Relaxed structures from a DFT study of the Ni adatom on Ni/Si-terminated δ-Ni2Si(101)

They can include metastable forms and reference structures, such as a clean host or a free molecule. Learned potentials proposed many of the starting structures, and made any amorphous part.

A slab (Ni77Si36), relaxed in r2SCAN with the first 48 atoms held:
113
Lattice="7.3951 -8.5699 0 7.3951 8.5699 0 0 0 24" pbc="T T F"
Ni 6.471 -5.901 6.5
Ni 2.773 2.669 6.5
Ni 6.471 2.669 6.5
Ni 10.168 2.669 6.5
Ni 4.622 -3.954 6.584
Ni 8.319 -3.954 6.584
Ni 4.622 4.616 6.584
Ni 8.319 4.616 6.584
Ni 2.773 0.09 6.927
Ni 6.471 0.09 6.927
Ni 10.168 0.09 6.927
Ni 13.866 0.09 6.927
Si 4.622 -1.643 7.201
Si 8.32 -1.643 7.201
Si 12.017 -1.643 7.201
Si 8.32 6.927 7.201
Si 6.471 -4.145 7.971
Si 10.168 -4.145 7.971
Si 6.471 4.425 7.971
Si 10.168 4.425 7.971
Ni 8.32 -5.878 8.246
Ni 4.622 2.692 8.246
Ni 8.32 2.692 8.246
Ni 12.017 2.692 8.246
Ni 2.773 -1.834 8.588
Ni 6.471 -1.834 8.588
Ni 10.168 -1.834 8.588
Ni 6.471 6.736 8.588
Ni 0.924 0.113 8.673
Ni 4.622 0.113 8.673
Ni 8.32 0.113 8.673
Ni 12.017 0.113 8.673
Si 6.471 -7.119 8.894
Si 2.773 1.451 8.894
Si 6.471 1.451 8.894
Si 10.168 1.451 8.894
Ni 4.622 -3.485 9.156
Ni 8.32 -3.485 9.156
Ni 4.622 5.085 9.156
Ni 8.32 5.085 9.156
Ni 6.471 -5.141 10.05
Ni 10.168 -5.141 10.05
Ni 6.471 3.429 10.05
Ni 10.168 3.429 10.05
Si 4.622 -1.507 10.312
Si 8.319 -1.507 10.312
Si 12.017 -1.507 10.312
Si 8.32 7.063 10.312
Ni 2.773 -0.15 10.55
Ni 6.485 -0.148 10.491
Ni 10.168 -0.149 10.517
Ni 13.851 -0.148 10.491
Ni 8.283 -6.798 10.582
Ni 4.659 1.772 10.582
Ni 8.318 1.773 10.593
Ni 12.019 1.773 10.593
Ni 2.773 -2.723 11.045
Ni 6.473 -2.687 11.089
Ni 10.168 -2.686 11.097
Ni 6.468 5.883 11.089
Si 4.623 -4.474 11.242
Si 8.319 -4.46 11.248
Si 4.622 4.111 11.248
Si 8.318 4.096 11.242
Si 2.773 1.721 11.86
Si 6.463 -7.027 12.008
Si 6.478 1.543 12.008
Si 10.168 1.583 11.979
Ni 0.852 -0.231 12.228
Ni 4.694 -0.231 12.228
Ni 8.307 -0.212 12.254
Ni 12.03 -0.212 12.254
Ni 6.474 -4.708 12.628
Ni 6.468 3.862 12.628
Ni 10.168 -4.667 12.661
Ni 10.168 3.891 12.652
Ni 4.633 -2.899 12.874
Ni 8.313 -2.892 12.896
Ni 12.023 -2.892 12.896
Ni 8.308 5.671 12.874
Ni 8.316 -6.311 13.141
Si 2.773 -1.545 13.071
Ni 4.625 2.259 13.141
Ni 8.324 2.272 13.134
Ni 12.013 2.272 13.134
Si 6.466 -1.523 13.215
Si 10.168 -1.525 13.2
Si 6.475 7.047 13.216
Ni 2.773 0.585 13.724
Ni 6.43 0.556 14.048
Ni 10.168 0.572 14
Ni 13.907 0.556 14.048
Ni 1.032 -1.094 14.587
Ni 4.515 -1.094 14.587
Ni 8.325 -1.075 14.604
Ni 12.012 -1.075 14.604
Si 8.321 -4.464 14.661
Si 4.611 -4.433 14.66
Ni 6.475 -3.2 14.676
Ni 10.168 -3.192 14.691
Ni 2.773 -3.121 14.685
Si 4.621 4.106 14.662
Si 8.331 4.137 14.66
Ni 6.466 5.37 14.676
Ni 6.453 -5.78 14.914
Ni 2.773 2.761 14.899
Ni 6.488 2.79 14.914
Ni 10.168 2.801 14.917
Si 8.31 1.17 15.145
Si 12.026 1.17 15.145
Si 8.381 -7.412 15.19
Si 4.561 1.158 15.19
Ni 2.773 0.117 16.023

A slab (Ni77Si36), relaxed in r2SCAN with the first 48 atoms held:
113
Lattice="7.3951 -8.5699 0 7.3951 8.5699 0 0 0 24" pbc="T T F"
Ni 6.471 -5.901 6.5
Ni 2.773 2.669 6.5
Ni 6.471 2.669 6.5
Ni 10.168 2.669 6.5
Ni 4.622 -3.954 6.584
Ni 8.319 -3.954 6.584
Ni 4.622 4.616 6.584
Ni 8.319 4.616 6.584
Ni 2.773 0.09 6.927
Ni 6.471 0.09 6.927
Ni 10.168 0.09 6.927
Ni 13.866 0.09 6.927
Si 4.622 -1.643 7.201
Si 8.32 -1.643 7.201
Si 12.017 -1.643 7.201
Si 8.32 6.927 7.201
Si 6.471 -4.145 7.971
Si 10.168 -4.145 7.971
Si 6.471 4.425 7.971
Si 10.168 4.425 7.971
Ni 8.32 -5.878 8.246
Ni 4.622 2.692 8.246
Ni 8.32 2.692 8.246
Ni 12.017 2.692 8.246
Ni 2.773 -1.834 8.588
Ni 6.471 -1.834 8.588
Ni 10.168 -1.834 8.588
Ni 6.471 6.736 8.588
Ni 0.924 0.113 8.673
Ni 4.622 0.113 8.673
Ni 8.32 0.113 8.673
Ni 12.017 0.113 8.673
Si 6.471 -7.119 8.894
Si 2.773 1.451 8.894
Si 6.471 1.451 8.894
Si 10.168 1.451 8.894
Ni 4.622 -3.485 9.156
Ni 8.32 -3.485 9.156
Ni 4.622 5.085 9.156
Ni 8.32 5.085 9.156
Ni 6.471 -5.141 10.05
Ni 10.168 -5.141 10.05
Ni 6.471 3.429 10.05
Ni 10.168 3.429 10.05
Si 4.622 -1.507 10.312
Si 8.319 -1.507 10.312
Si 12.017 -1.507 10.312
Si 8.32 7.063 10.312
Ni 2.775 -0.148 10.506
Ni 6.471 -0.149 10.507
Ni 10.168 -0.149 10.507
Ni 13.864 -0.148 10.506
Ni 8.32 -6.794 10.592
Ni 4.622 1.775 10.587
Ni 8.32 1.774 10.586
Ni 12.017 1.775 10.587
Ni 2.776 -2.693 11.078
Ni 6.465 -2.692 11.08
Ni 10.174 -2.692 11.08
Ni 6.468 5.877 11.078
Si 4.627 -4.465 11.246
Si 8.319 -4.458 11.236
Si 4.617 4.104 11.246
Si 8.32 4.101 11.24
Si 6.471 -6.993 11.979
Si 2.772 1.577 11.979
Si 6.469 1.576 11.977
Si 10.17 1.576 11.977
Ni 0.924 -0.228 12.235
Ni 4.62 -0.209 12.241
Ni 8.32 -0.204 12.243
Ni 12.02 -0.209 12.241
Ni 6.497 -4.702 12.64
Ni 10.142 -4.702 12.64
Ni 6.468 3.875 12.633
Ni 10.171 3.875 12.633
Ni 4.626 -2.887 12.879
Ni 12.013 -2.887 12.879
Ni 8.32 -2.844 12.851
Ni 8.319 5.678 12.869
Ni 4.618 2.275 13.127
Ni 8.32 2.275 13.123
Ni 12.021 2.275 13.127
Ni 8.32 -6.356 13.158
Si 2.773 -1.52 13.175
Si 6.464 -1.505 13.187
Si 10.175 -1.506 13.188
Si 6.471 7.05 13.174
Ni 2.76 0.562 13.997
Ni 6.463 0.579 14.005
Ni 10.176 0.579 14.005
Ni 13.88 0.562 13.997
Si 8.32 -4.443 14.509
Si 4.609 -4.426 14.646
Ni 4.612 -1.067 14.594
Ni 8.32 -1.056 14.594
Ni 12.027 -1.067 14.594
Si 4.635 4.144 14.646
Ni 8.319 7.468 14.598
Ni 2.765 -3.174 14.668
Ni 6.475 -3.169 14.673
Ni 10.164 -3.169 14.673
Si 8.32 4.133 14.651
Ni 6.479 5.396 14.668
Ni 6.395 -5.775 14.944
Ni 2.849 2.795 14.944
Ni 6.478 2.8 14.918
Ni 10.162 2.8 14.918
Si 4.606 1.183 15.145
Si 8.32 1.189 15.142
Si 12.033 1.183 15.145
Si 8.32 -7.468 15.218
Ni 8.32 -5.62 16.387

A slab (Ni77Si36), relaxed in r2SCAN with the first 48 atoms held:
113
Lattice="7.3951 -8.5699 0 7.3951 8.5699 0 0 0 24" pbc="T T F"
Ni 6.471 -5.901 6.5
Ni 2.773 2.669 6.5
Ni 6.471 2.669 6.5
Ni 10.168 2.669 6.5
Ni 4.622 -3.954 6.584
Ni 8.319 -3.954 6.584
Ni 4.622 4.616 6.584
Ni 8.319 4.616 6.584
Ni 2.773 0.09 6.927
Ni 6.471 0.09 6.927
Ni 10.168 0.09 6.927
Ni 13.866 0.09 6.927
Si 4.622 -1.643 7.201
Si 8.32 -1.643 7.201
Si 12.017 -1.643 7.201
Si 8.32 6.927 7.201
Si 6.471 -4.145 7.971
Si 10.168 -4.145 7.971
Si 6.471 4.425 7.971
Si 10.168 4.425 7.971
Ni 8.32 -5.878 8.246
Ni 4.622 2.692 8.246
Ni 8.32 2.692 8.246
Ni 12.017 2.692 8.246
Ni 2.773 -1.834 8.588
Ni 6.471 -1.834 8.588
Ni 10.168 -1.834 8.588
Ni 6.471 6.736 8.588
Ni 0.924 0.113 8.673
Ni 4.622 0.113 8.673
Ni 8.32 0.113 8.673
Ni 12.017 0.113 8.673
Si 6.471 -7.119 8.894
Si 2.773 1.451 8.894
Si 6.471 1.451 8.894
Si 10.168 1.451 8.894
Ni 4.622 -3.485 9.156
Ni 8.32 -3.485 9.156
Ni 4.622 5.085 9.156
Ni 8.32 5.085 9.156
Ni 6.471 -5.141 10.05
Ni 10.168 -5.141 10.05
Ni 6.471 3.429 10.05
Ni 10.168 3.429 10.05
Si 4.622 -1.507 10.312
Si 8.319 -1.507 10.312
Si 12.017 -1.507 10.312
Si 8.32 7.063 10.312
Ni 2.767 -0.152 10.501
Ni 6.477 -0.152 10.501
Ni 10.169 -0.153 10.515
Ni 13.865 -0.153 10.514
Ni 4.622 1.767 10.538
Ni 8.308 -6.79 10.572
Ni 8.332 1.78 10.572
Ni 12.017 1.776 10.584
Ni 2.781 -2.694 11.058
Ni 6.463 -2.694 11.058
Ni 10.177 -2.708 11.066
Ni 6.462 5.862 11.066
Si 4.622 -4.445 11.243
Si 8.329 -4.464 11.252
Si 4.622 4.105 11.29
Si 8.31 4.106 11.252
Si 2.752 1.617 11.922
Si 6.492 1.617 11.922
Si 6.469 -6.97 11.959
Si 10.17 1.6 11.96
Ni 0.934 -0.172 12.238
Ni 4.622 -0.182 12.203
Ni 8.31 -0.172 12.238
Ni 12.017 -0.211 12.254
Ni 6.467 -4.666 12.634
Ni 10.172 3.904 12.634
Ni 10.152 -4.66 12.714
Ni 6.487 3.909 12.713
Ni 8.298 -2.807 12.815
Ni 8.341 5.763 12.815
Ni 12.017 -2.87 12.903
Ni 4.622 -2.823 12.854
Ni 4.622 2.27 12.982
Ni 8.302 -6.283 13.118
Si 10.17 -1.479 13.123
Ni 8.337 2.287 13.118
Ni 12.017 2.285 13.109
Si 6.469 7.091 13.123
Si 2.8 -1.438 13.152
Si 6.444 -1.438 13.152
Ni 10.197 0.596 13.988
Ni 13.837 0.597 13.988
Ni 2.8 0.663 13.968
Ni 6.444 0.662 13.968
Si 4.622 -4.439 14.608
Si 8.257 -4.32 14.554
Ni 2.829 -3.097 14.643
Ni 6.414 -3.097 14.643
Ni 0.947 -1.051 14.567
Ni 8.297 -1.051 14.567
Ni 12.017 -1.016 14.639
Ni 4.622 -0.923 14.575
Si 8.382 4.25 14.554
Ni 10.128 -3.075 14.68
Ni 4.622 3.831 14.736
Ni 6.511 5.495 14.68
Ni 6.488 -5.74 14.917
Ni 10.151 2.83 14.916
Ni 2.5 2.802 15.031
Ni 6.744 2.802 15.031
Si 8.297 -7.423 15.127
Si 8.342 1.147 15.127
Si 4.622 1.475 15.111
Si 12.017 1.287 15.174
Si 12.017 -2.868 15.841

A slab (Ni77Si36), relaxed in r2SCAN with the first 48 atoms held:
113
Lattice="7.3951 -8.5699 0 7.3951 8.5699 0 0 0 24" pbc="T T F"
Ni 6.471 -5.901 6.5
Ni 2.773 2.669 6.5
Ni 6.471 2.669 6.5
Ni 10.168 2.669 6.5
Ni 4.622 -3.954 6.584
Ni 8.319 -3.954 6.584
Ni 4.622 4.616 6.584
Ni 8.319 4.616 6.584
Ni 2.773 0.09 6.927
Ni 6.471 0.09 6.927
Ni 10.168 0.09 6.927
Ni 13.866 0.09 6.927
Si 4.622 -1.643 7.201
Si 8.32 -1.643 7.201
Si 12.017 -1.643 7.201
Si 8.32 6.927 7.201
Si 6.471 -4.145 7.971
Si 10.168 -4.145 7.971
Si 6.471 4.425 7.971
Si 10.168 4.425 7.971
Ni 8.32 -5.878 8.246
Ni 4.622 2.692 8.246
Ni 8.32 2.692 8.246
Ni 12.017 2.692 8.246
Ni 2.773 -1.834 8.588
Ni 6.471 -1.834 8.588
Ni 10.168 -1.834 8.588
Ni 6.471 6.736 8.588
Ni 0.924 0.113 8.673
Ni 4.622 0.113 8.673
Ni 8.32 0.113 8.673
Ni 12.017 0.113 8.673
Si 6.471 -7.119 8.894
Si 2.773 1.451 8.894
Si 6.471 1.451 8.894
Si 10.168 1.451 8.894
Ni 4.622 -3.485 9.156
Ni 8.32 -3.485 9.156
Ni 4.622 5.085 9.156
Ni 8.32 5.085 9.156
Ni 6.471 -5.141 10.05
Ni 10.168 -5.141 10.05
Ni 6.471 3.429 10.05
Ni 10.168 3.429 10.05
Si 4.622 -1.507 10.312
Si 8.319 -1.507 10.312
Si 12.017 -1.507 10.312
Si 8.32 7.063 10.312
Ni 6.481 -0.155 10.518
Ni 10.168 -0.159 10.499
Ni 13.856 -0.155 10.518
Ni 2.773 -0.146 10.505
Ni 8.326 -6.79 10.56
Ni 4.615 1.78 10.56
Ni 8.343 1.773 10.584
Ni 11.994 1.773 10.584
Ni 2.773 -2.726 10.994
Ni 6.475 -2.707 11.044
Ni 6.467 5.863 11.044
Ni 10.168 -2.715 11.082
Si 4.616 -4.452 11.233
Si 8.326 4.118 11.232
Si 8.32 -4.487 11.287
Si 4.621 4.083 11.287
Si 6.457 -6.937 11.919
Si 6.485 1.633 11.919
Si 10.168 1.523 12.009
Si 2.773 1.609 11.977
Ni 0.94 -0.133 12.206
Ni 4.607 -0.133 12.206
Ni 8.35 -0.232 12.261
Ni 11.987 -0.232 12.261
Ni 10.168 3.846 12.61
Ni 10.168 -4.689 12.734
Ni 6.39 -4.623 12.657
Ni 6.551 3.947 12.656
Ni 4.537 -2.741 12.765
Ni 8.405 5.829 12.764
Ni 8.283 -2.889 12.882
Ni 12.054 -2.889 12.882
Ni 8.261 -6.254 13.054
Si 6.441 -1.444 13.061
Ni 8.32 2.228 13.126
Ni 12.017 2.228 13.126
Ni 4.68 2.316 13.054
Si 6.501 7.126 13.061
Si 10.168 -1.55 13.162
Si 2.773 -1.284 13.196
Ni 10.168 0.493 14.043
Ni 6.527 0.632 13.958
Ni 13.809 0.632 13.958
Ni 2.773 0.881 14.121
Si 4.538 -4.466 14.462
Ni 0.942 -0.918 14.55
Ni 4.604 -0.918 14.55
Si 8.403 4.105 14.461
Ni 2.773 -3.088 14.58
Ni 8.233 -1.159 14.629
Ni 12.104 -1.159 14.629
Ni 10.168 -3.127 14.708
Ni 6.053 -2.895 14.712
Ni 6.888 5.675 14.711
Ni 6.524 -5.569 14.897
Ni 10.168 2.748 14.906
Ni 6.418 3.001 14.897
Ni 9.068 -5.376 15.104
Ni 3.874 3.194 15.104
Si 8.167 -7.348 15.174
Si 8.023 -3.508 15.216
Si 4.774 1.222 15.174
Si 8.323 1.178 15.17
Si 12.013 1.179 15.17
Si 4.918 5.062 15.217

A slab (Ni77Si36), relaxed in r2SCAN with the first 48 atoms held:
113
Lattice="7.3951 -8.5699 0 7.3951 8.5699 0 0 0 24" pbc="T T F"
Ni 6.471 -5.901 6.5
Ni 2.773 2.669 6.5
Ni 6.471 2.669 6.5
Ni 10.168 2.669 6.5
Ni 4.622 -3.954 6.584
Ni 8.319 -3.954 6.584
Ni 4.622 4.616 6.584
Ni 8.319 4.616 6.584
Ni 2.773 0.09 6.927
Ni 6.471 0.09 6.927
Ni 10.168 0.09 6.927
Ni 13.866 0.09 6.927
Si 4.622 -1.643 7.201
Si 8.32 -1.643 7.201
Si 12.017 -1.643 7.201
Si 8.32 6.927 7.201
Si 6.471 -4.145 7.971
Si 10.168 -4.145 7.971
Si 6.471 4.425 7.971
Si 10.168 4.425 7.971
Ni 8.32 -5.878 8.246
Ni 4.622 2.692 8.246
Ni 8.32 2.692 8.246
Ni 12.017 2.692 8.246
Ni 2.773 -1.834 8.588
Ni 6.471 -1.834 8.588
Ni 10.168 -1.834 8.588
Ni 6.471 6.736 8.588
Ni 0.924 0.113 8.673
Ni 4.622 0.113 8.673
Ni 8.32 0.113 8.673
Ni 12.017 0.113 8.673
Si 6.471 -7.119 8.894
Si 2.773 1.451 8.894
Si 6.471 1.451 8.894
Si 10.168 1.451 8.894
Ni 4.622 -3.485 9.156
Ni 8.32 -3.485 9.156
Ni 4.622 5.085 9.156
Ni 8.32 5.085 9.156
Ni 6.471 -5.141 10.05
Ni 10.168 -5.141 10.05
Ni 6.471 3.429 10.05
Ni 10.168 3.429 10.05
Si 4.622 -1.507 10.312
Si 8.319 -1.507 10.312
Si 12.017 -1.507 10.312
Si 8.32 7.063 10.312
Ni 2.772 -0.15 10.503
Ni 6.469 -0.15 10.512
Ni 10.17 -0.15 10.512
Ni 13.867 -0.15 10.503
Ni 8.32 -6.795 10.591
Ni 4.618 1.776 10.586
Ni 8.32 1.773 10.586
Ni 12.021 1.776 10.586
Ni 2.776 -2.689 11.09
Ni 6.459 -2.7 11.067
Ni 10.181 -2.7 11.068
Ni 6.468 5.881 11.09
Si 4.624 -4.465 11.245
Si 8.319 -4.463 11.232
Si 4.62 4.105 11.245
Si 8.32 4.109 11.242
Si 6.471 -7.002 11.977
Si 2.773 1.568 11.977
Si 6.467 1.59 11.966
Si 10.172 1.59 11.966
Ni 0.924 -0.223 12.243
Ni 4.609 -0.206 12.242
Ni 8.32 -0.204 12.248
Ni 12.03 -0.207 12.242
Ni 6.491 -4.695 12.639
Ni 10.148 -4.695 12.639
Ni 6.471 3.876 12.635
Ni 10.168 3.876 12.635
Ni 8.319 -2.853 12.829
Ni 4.626 -2.893 12.886
Ni 12.013 -2.894 12.887
Ni 8.32 5.676 12.886
Ni 8.319 -6.329 13.136
Ni 4.617 2.281 13.123
Ni 8.32 2.273 13.125
Ni 12.022 2.281 13.123
Si 2.773 -1.525 13.19
Si 6.465 -1.503 13.153
Si 10.174 -1.503 13.153
Si 6.471 7.045 13.191
Ni 2.771 0.562 14
Ni 6.474 0.578 13.979
Ni 10.165 0.578 13.979
Ni 13.868 0.562 13.999
Si 8.319 -4.47 14.56
Ni 4.629 -1.069 14.593
Ni 8.319 -1.061 14.607
Ni 12.01 -1.069 14.593
Ni 8.32 7.489 14.6
Si 4.619 -4.434 14.657
Ni 2.766 -3.187 14.674
Ni 6.459 -3.15 14.666
Ni 10.18 -3.151 14.666
Si 4.625 4.136 14.658
Si 8.32 4.114 14.662
Ni 6.479 5.382 14.675
Ni 6.458 -5.785 14.916
Ni 2.786 2.785 14.916
Ni 6.465 2.787 14.918
Ni 10.174 2.787 14.918
Si 4.627 1.177 15.138
Si 8.32 1.185 15.149
Si 12.012 1.176 15.138
Si 8.32 -7.407 15.161
Ni 8.32 -2.9 16.102
